Calculations on PbAtBr<sub>2</sub> (space group C2/m, #12) with r2SCAN+rVV10 yield an electron mass (at 11° from the normal to the ab plane) of 1.1 m_e, an electron mass (along b) of 8.7 m_e and an electron mass (at 11° from a) of 9.1 m_e.